Computed values

We ran r2SCAN, for the best-conducting or the mean polarisation on Hf5Sn2 (Cmcm) (remark: above a zero of ε1 at 1.30 eV that is too damped to count) and found that its lowest plasmon energy ħω_p (highest-conductivity or averaged polarization) is 16.32 eV.

When Nd2ZnSi3 (Imm2) is calculated with r2SCAN, for the best-conducting or the mean polarisation (remark: above a zero of ε1 at 0.64 eV that is too damped to count), the lowest plasmon energy ħω_p (highest-conductivity or averaged polarization) is 14.78 eV.